Calculated properties

Within LC-ωPBE-D3(BJ)/SMD//B3LYP-D4 with no outer waters, the aqueous conversion of [Mn(C2H7NO)2(H2O)2]²⁺ (distorted octahedral, sextet, ligand bound by 2 alcohol OH and 2 amine N, protonated at coordinated alcohol O ×2) to [Mn(C2H7NO)2(H2O)3]²⁺ (octahedral, sextet, ligand bound by 1 alcohol OH and 2 amine N, protonated at alcohol O and coordinated alcohol O) (balanced by liquid water; ligand, in any protonation state: ethanolamine) (remark: not checked against measurements) is found to have a Gibbs energy change under standard-state conditions at 25 °C of 20.5 kJ/mol.
Within PBE0-D3(BJ)/SMD//B3LYP-D4 with no outer waters, the aqueous conversion of [Mo(C2H4NO2)(OH)3(H2O)] (distorted octahedral, triplet, ligand bound by 1 amine N and 1 carboxyl O) to [MoO(C2H4NO2)(OH)(H2O)2] (octahedral, singlet, ligand bound by 1 amine N and 1 carboxyl O) (balanced by liquid water; ligand, in any protonation state: glycinate) (remark: not checked against measurements) is found to have a Gibbs energy change under standard-state conditions at 25 °C of 29.7 kJ/mol.
Within PBE0-D3(BJ)/SMD//B3LYP-D4 with no outer waters, the aqueous conversion of [Ru(NH3)5(H2O)2]⁴⁺ (capped trigonal prismatic, singlet) to [Ru(NH3)5(H2O)]⁴⁺ (octahedral, triplet) (balanced by liquid water) (remark: not checked against measurements) is found to have a Gibbs energy change under standard-state conditions at 25 °C of -9.4 kJ/mol.
the aqueous conversion of [RuO2(C2O4)(H2O)] (trigonal bipyramidal, triplet, ligand bound by 2 carboxyl O) to [RuO(C2O4)(OH)2(H2O)] (octahedral, singlet, ligand bound by 2 carboxyl O) (balanced by liquid water; ligand, in any protonation state: oxalate) was studied in ωB97M-V/SMD//B3LYP-D4 with 12 explicit outer waters and a learned potential's vibrations (remark: not checked against measurements; unsure by about 10 kJ/mol), where its Gibbs energy change under standard-state conditions at 25 °C equals 21.0 kJ/mol.
Within LC-ωPBE-D3(BJ)/SMD//B3LYP-D4 with no outer waters, the aqueous conversion of [WO2(C3H2O4)2]²⁻ (distorted octahedral, singlet, ligand bound by 4 carboxyl O) to [WO2(C3H2O4)(C3H3O4)(OH)]²⁻ (octahedral, singlet, ligand bound by 3 carboxyl O, protonated at carboxyl O) (balanced by liquid water; ligand, in any protonation state: malonate) (remark: not checked against measurements) is found to have a Gibbs energy change under standard-state conditions at 25 °C of 19.3 kJ/mol.
Within r2SCAN-D4/SMD//B3LYP-D4 with no outer waters, the aqueous conversion of [Ba(C2HO4)(H2O)7]⁺ (tricapped trigonal prismatic, singlet, ligand bound by 2 carboxyl O, protonated at carboxyl O) to [Ba(C2HO4)(H2O)6]⁺ (dodecahedral, singlet, ligand bound by 2 carboxyl O, protonated at carboxyl O) (balanced by liquid water; ligand, in any protonation state: oxalate) (remark: not checked against measurements) is found to have a Gibbs energy change under standard-state conditions at 25 °C of 4.4 kJ/mol.
Within ωB97M-V/SMD//B3LYP-D4 with 12 explicit outer waters and a learned potential's vibrations, the aqueous conversion of [Zr(C5H8NO2)(OH)3(H2O)] (octahedral, singlet, ligand bound by 1 amine N and 1 carboxyl O) to [Zr(C5H9NO2)(OH)4(H2O)] (octahedral, singlet, ligand bound by 1 carboxyl O, protonated at amine N) (balanced by liquid water; ligand, in any protonation state: L-prolinate) (remark: not checked against measurements; unsure by about 10 kJ/mol) is found to have a Gibbs energy change under standard-state conditions at 25 °C of 7.0 kJ/mol.
the aqueous conversion of [Au(C2H3O2)(OH)(H2O)2]⁺ (square planar, singlet, ligand bound by 1 carboxyl O) to [Au(C2H4O2)(OH)2(H2O)]⁺ (square planar, singlet, ligand bound by 1 carboxyl O, protonated at carboxyl O) (balanced by liquid water; ligand, in any protonation state: acetate) was studied in PBE0-D3(BJ)/SMD//B3LYP-D4 with no outer waters (remark: not checked against measurements), where its Gibbs energy change under standard-state conditions at 25 °C equals -2.5 kJ/mol.
the aqueous conversion of [Cu(NH3)3(H2O)3]³⁺ (octahedral, singlet) to [Cu(NH3)3(H2O)3]³⁺ (octahedral, triplet) was studied in ωB97M-V/SMD//B3LYP-D4 with no outer waters (remark: not checked against measurements), where its Gibbs energy change under standard-state conditions at 25 °C equals 4.0 kJ/mol.
the aqueous conversion of [TiO(C3H4O3)(OH)2]²⁻ (distorted trigonal bipyramidal, singlet, ligand bound by 1 alcohol O and 1 carboxyl O) to [Ti(C3H4O3)(OH)4]²⁻ (octahedral, singlet, ligand bound by 1 alcohol O and 1 carboxyl O) (balanced by liquid water; ligand, in any protonation state: L-lactate) was studied in PBE0-D3(BJ)/SMD//B3LYP-D4 with no outer waters (remark: not checked against measurements), where its Gibbs energy change under standard-state conditions at 25 °C equals 16.5 kJ/mol.
the aqueous conversion of [Y(C2O4)2(H2O)4]⁻ (dodecahedral, singlet, ligand bound by 4 carboxyl O) to [Y(C2O4)2(H2O)3]⁻ (pentagonal bipyramidal, singlet, ligand bound by 4 carboxyl O) (balanced by liquid water; ligand, in any protonation state: oxalate) was studied in LC-ωPBE-D3(BJ)/SMD//B3LYP-D4 with no outer waters (remark: not checked against measurements), where its Gibbs energy change under standard-state conditions at 25 °C equals 1.2 kJ/mol.
the aqueous conversion of [Sn(C6H4O2)2(H2O)2] (distorted octahedral, singlet, ligand bound by 4 phenolic O) to [Sn(C6H4O2)(C6H5O2)(OH)(H2O)2] (octahedral, singlet, ligand bound by 3 phenolic O, protonated at phenolic O) (balanced by liquid water; ligand, in any protonation state: catecholate) was studied in LC-ωPBE-D3(BJ)/SMD//B3LYP-D4 with no outer waters (remark: not checked against measurements), where its Gibbs energy change under standard-state conditions at 25 °C equals 17.6 kJ/mol.